Simulation summary

Zr2PbC (P63/mmc), (11-20) surface, 8.4 Å film
functional: DFT-PBEsol
work function: 3.53 eV

hexagonal Zr2Ga (10-10) (P6_3/mmc, no. 194), 12.5 Å film
functional: r2SCAN+rVV10
work function: 3.79 eV

tetragonal MgNb2Ir3 (110) (P4/mmm, no. 123), 8.3 Å film
functional: DFT (LDA)
work function: 4.32 eV

hexagonal PdCu2Sn2 (11-20) (P-6m2, no. 187), 8.8 Å film
functional: DFT-r2SCAN
work function: 4.64 eV

InGaO2 (R-3m), (11-20) surface, 6.0 Å film
functional: DFT (LDA)
work function: 4.82 eV

TaNiGe (Pnma), (001) surface, 10.7 Å film
functional: r2SCAN+rVV10
work function: 4.37 eV

monoclinic Lu5Ir2 (001) (C2/c, no. 15), 10.4 Å film
functional: HISS
work function: 3.26 eV

tetragonal TaIr2 (101) (I4_1/amd, no. 141), 7.7 Å film
functional: DFT-PBEsol
work function: 4.60 eV